Computed values

r2SCAN meta-GGA gives Fe segregated at the Σ3 (112)[1-10] symmetric tilt grain boundary in fcc Cu (preferred segregation site, areal solute density 1/0.63 nm⁻²) a d_min(Fe-Cu) at the Fe solute of 2.48 Å, a Bader charge of solute Fe of 0.45 e, an atomic magnetic moment of the Fe solute, Hirshfeld partitioning of 2.98 μ_B and a Voronoi volume V_V of solute Fe of 12.2 Å3.